Computed values

Calculations on magnesium cadmium mercury selenide (MgCdHgSe3) [P-4m2] with DFT (r2SCAN) yield a crystallographic density D_x of 5.638 g/cc, an average nearest-neighbor distance of 2.619 angstrom, a lattice constant a of 4.320 angstrom, a unit-cell parameter c of 18.12 angstrom and an average Se-site bond length (4 nearest neighbors) of 2.636 angstrom.
With vdW-DF-C09, we obtain for scandium indium nitride (ScIn2N3) [Imm2] a volume of 15 A^3/atom.
With DFT (PBEsol), we obtain for scandium zinc oxide (Sc2ZnO4) [R3m] a bulk modulus B_0 of 163 GPa.
Calculations on In2MgGeN4 [I-42m] with DD-RSH-CAM yield a calculated minimum direct energy gap of 2.064 eV.
With PET-MAD-S 1.6 (machine-learned potential), we obtain for GeSi3 [P2/m] a highest phonon frequency at q = 0 for the cell used in the calculation of 494.5 1/cm.
With DFT (r2SCAN), we obtain for BaSrCa2O4 [P4/mmm] an electron effective mass m* of 0.55 m_e.
With DFT (r2SCAN), we obtain for hafnium tin oxide (HfSnO4) [Pnc2] a formation energy of -2.8 eV per atom.
With hybrid DFT (HSE06), we obtain for HgAg2GeS2Te2 [Fmm2] (remark: doubtful) a calculated electronic band gap of 0.5 eV.
With hybrid DFT (HSE06), we obtain for AlB2-type Ga2Ba [P6/mmm] a volume of 29 A^3/atom.
With AM05, we obtain for La2Rh2AlSi [P4mm] a formation energy of -0.9 eV per atom.
With DFT (r2SCAN), we obtain for intermetallic MoMnFeAl [P4mm] ((100) in-plane biaxial strain of +3.6%, no out-of-plane cell relaxation) an electronic density of states near the Fermi level (within about 0.2 eV) of 0.383 states/eV per atom, an average electron speed at the Fermi level of 2.592 10⁵ m/s, an elastic strain energy of 49.50 meV/atom and a mean in-plane stress σ_∥ (positive = tensile) of 16.35 GPa.
Calculations on W2IrNi [Pmm2] with hybrid DFT (HSE06) yield an electronic density of states near the Fermi level (within about 0.2 eV) of 0.471 states/eV per atom, an average electron speed at the Fermi level of 5.578 10⁵ m/s, a VRH shear modulus G of 148.8 GPa, an isotropic Young's modulus in the Voigt–Reuss–Hill (VRH) scheme of 388.2 GPa, a Poisson's ratio (Hill) of 0.304 and a polycrystalline longitudinal elastic wave velocity v_l of 5.365 km/s.
Calculations on cesium titanium selenide (Cs2TiSe3) [Cmcm] (+2% (010) biaxial strain) with DFT (PBEsol) (remark: without LO-TO splitting) yield a top zone-centre optical mode of 354 1/cm.
With OFR2, we obtain for Zn3Ca2SSe4 [R3m] a volume of 26 A^3/atom.
With DFT (LDA), we obtain for ZnCs4AsP [R3m] an electron effective mass m* of 0.27 m_e.
Calculations on Mg2TeSe [P4/nmm] (2 + 2 superlattice) with GLLB-SC yield an electron effective mass m* of 0.30 m_e.